Simulation summary

wurtzite AlN (space group P63mc), Cr at the Al position (CrAl), charge +2, spin 1/2, about Cs symmetry, nucleus: N with 1 Cr at 1.79 Å and 3 Al at 1.97 to 2.03 Å, 1.79 Å from the atom with the most spin by hybrid DFT (HSE06) => isotropic hyperfine parameter A_iso of ¹⁴N -5.07 MHz, axial part b of the ¹⁴N hyperfine interaction (A∥ = a_iso + 2b) 2.29 MHz, C_Q(¹⁴N) -0.86 MHz, electric field gradient asymmetry parameter 0.67, local spin population from Voronoi analysis -0.036 electrons, N_s↑ − N_s↓ in the atom's PAW sphere -0.002 electrons
Al-doped wurtzite ZnO with Al on 4.17% of cation sites and charge-compensating vacancies on 2.08% of cation sites, σ = 0, Zn45Al2O48 SQS (one configuration), homogeneous P reversal, wurtzite → h-BN-like → inverted wurtzite by DFT-PBEsol => P_sp (half the switching charge along c) 85.6 μC/cm2
amorphous SiO2 with 4.1 OH per nm², etch step (*O)2Si(OH)2 + HF(g) + NH3(g) → (*O)SiF(OH)2 + *OH + NH3(g) (HF breaking the Si-O back bond, with NH3 as the proton's relay), at a site where one Si atom starts bonded to O at 1.60, O at 1.63, O at 1.64, O at 1.64 Å, 1.45 nm² cell by HSE06-D3(BJ)//r2SCAN+rVV10 (remark: r2SCAN+rVV10 missed its lab check on barriers; a better way to the gas may need less; a higher saddle may lie on the way; one patch of a glass that a learned potential made; one site of one small amorphous model; the saddle covers only a later part of the step; the surface is metastable, as it has a lower form) => overall activation energy with desorption included, taken as the largest climb from any state to a later one 1.30 eV
interstitial H near the interface of orthorhombic HfO2(100) on amorphous SiO2, 4.0 Å into the orthorhombic HfO2 from interface 2, bonded to 1 O at charge +1, bonded to 3 Hf at charge -1 by hybrid DFT (HSE06) (remark: one site in one model; the H stays a proton, with its electrons on the stack's own atoms) => total spin magnetic moment (q = 0) 1 Bohr magnetons, length of the shortest bond formed by the H atom, with O, charge state 0 0.968 Å, IAO partial charge on H (charge state 0) 0.35 e, Hirshfeld spin population of the most spin-polarized atom, Hf, charge state 0 0.33 Bohr magnetons
amorphous HfO2 between Ti3AlC(001) electrodes, Al on Hf's site (2.9 Å into the amorphous HfO2 from the electrode's outer plane; nearest its centre are Al at 0.0 Å, O at 1.7 Å and O at 1.8 Å) in a stack by PBEsol on r2SCAN geometries (remark: atoms' shifts narrowly missed their lab check; one small model of the interface; includes a wider rearrangement of the stack; the stack's own moments are left out) => initial-state Hf 4f core-electron binding energy shift (ΔCEBE) induced by the defect on one atom lying 3.5 Å from its centre, the lower in value of 2 classes at that radius 0.20 eV, initial-state Hf 4f core-electron binding energy shift (ΔCEBE) induced by the defect on one atom lying 3.5 Å from its centre, the higher in value of 2 classes at that radius 0.41 eV, defect-induced O 1s BE shift in the initial-state approximation (one atom, 3.5 Å from the defect center) 0.13 eV
AlI3* → AlI2* + I* on Al-precovered Al/Sc-terminated Al3Sc(111) (16.4 Al/nm²), surface cell area 1.16 nm² by optB88-vdW//rev-vdW-DF2 (remark: the same calculation in rev-vdW-DF2 missed its lab check on clean surfaces' barriers; the surface itself rearranges; counts from the reactant's rearranged layer; the top lies below the separated reactants or products) => E_TS relative to the gas-phase reactant -2.39 eV, TS energy shift, covered minus clean surface, gas-referenced -0.04 eV
non-crystalline InGaZnO4, O atom (neighbours Ga at 1.83 Å (which has 4 O), Zn at 1.93 Å (4 O), Zn at 1.98 Å (5 O); 3.64 Å from the defect) at an O vacancy with one H 4.0 Å away (charge -1; as H on metal; the missing O was bonded to 1 In, 1 Ga and 1 Zn; the metals nearest to the vacant site are Ga at 1.4 Å, In at 1.7 Å, Zn at 2.2 Å, Zn at 3.3 Å and In at 3.5 Å) by DFT (r2SCAN) (remark: not checked against measurements; a learned potential made the glass; metals trap two of the electrons, and in HSE06 such forms are almost never as stable as charge +1; without the cell's charged background, about 0.2 eV higher per unit of positive charge; with the core hole its sign may differ) => initial-state contribution to the O 1s binding energy shift from the average over O atoms in the defect-free film -0.38 eV, O 1s BE shift (initial state only, same atom, defective minus pristine) -0.63 eV
(111) surface of iridium with 25% of its fcc hollows occupied by oxygen in a 2×2 superstructure, Cl atom (bonded to W; Cl-W 2.30 Å) of intact adsorbed WOCl4, θ = 0.98 nm⁻² by r2SCAN ΔSCF on r2SCAN+rVV10 geometries (remark: not checked against measurements; partly dissociated, with a bond stretched by over 18%; at best metastable, as a reacted form is lower; a bond of the surface opens) => Cl 2p3/2 binding energy shift relative to Cl bonded to W in gas-phase WOCl4 (work function of the adsorbate-free surface added) -2.67 eV, Cl 2p3/2 BE shift, initial-state part (adsorbate-free surface WF added, reference: Cl bonded to W in gas-phase WOCl4) -0.93 eV, electronic relaxation part of the work-function-corrected chlorine 2p3/2 XPS shift vs. Cl attached to W in WOCl4 vapour (Φ of the adsorbate-free surface added) -1.74 eV
aqueous reaction H2O + C6H8O3Si (SMILES O[Si](O)(O)c1ccccc1) → Si(OH)4 + C6H6 (SMILES c1ccccc1), 1 molar in pure water, molecules treated as undissociated, explicit solvent omitted by ωB97M-V/SMD//B3LYP-D4 (remark: checked against only a few measurements) => Gibbs free energy change for the reaction at 25 °C -110.6 kJ mol⁻¹, ΔE_rxn (electronic) -97.5 kJ mol⁻¹
perovskite CaTiO3:Nd,Al (6 Nd_Ca + 6 Al_Ti per 8 f.u.), single SQS cell, stress σ = 0, SG Pm, pseudocubic setting with a ≤ b ≤ c by PBEsol on r2SCAN+rVV10 geometries (remark: not checked against measurements) => average Born effective charge of Ca along the a axis 2.48 e, mean Born charge of calcium in the b direction 2.89 e, avg. Ca Born effective charge (BEC, cc component) 2.76 e, average Born effective charge of Nd along the a axis 4.04 e, mean Born charge of neodymium in the b direction 4.20 e, avg. Nd Born effective charge (BEC, cc component) 4.17 e
bare wurtzite ZnO(10-10), surface Zn atom (bonded to 3 O, and to 2 O of the adsorbate; level with the adsorbate-free surface's top heavy atom) beside reacted acetylacetone (enol) (split into C5H7O2 (on Zn) and H (on O)), coverage 0.75 per nm² by HSE06 ΔSCF on r2SCAN+rVV10 geometries (remark: other products may be lower) => Zn 2p3/2 chemical shift referenced to the substrate's own Zn 2p3/2 line 0.38 eV
otherwise H-covered Si(110), band of the Ge-H stretch of GeH bonded to Ge and two Si (one mode per cell) at the reacting site after the step GeH4(g) → GeH3* + H* (at two bonded surface atoms (bare Ge and bare Ge)), 1.3 nm² cell by r2SCAN+rVV10 (remark: the product may have lower forms) => harmonic frequency 2056 1/cm, anharmonic frequency (Morse estimate) 1975 1/cm, harmonic frequency of the deuterated isotopologue (D replacing H) 1463 1/cm